Calculated properties

Calculations on the (100) surface plane of ZrTa2C (Cmmm) (9.6 Å slab) with MGGAC yield a WF of 4.67 eV.